First-principles data

bare Rh(111), surface Rh atom (bonded to 9 Rh, and to Si and Br of the adsorbate; 0.2 Å above the adsorbate-free surface's top heavy atom) beside reacted SiBr4 (split into BrSi (on Rh) and 3 × Br (on Rh)), coverage 1.01 per nm²
functional: r²SCAN on r²SCAN+rVV10 geometries
remark: other products may be lower
ground-state partial charge on Rh from Bader analysis: -0.17 e
q_Bader(Rh) with the core hole (hole charge included): -0.23 e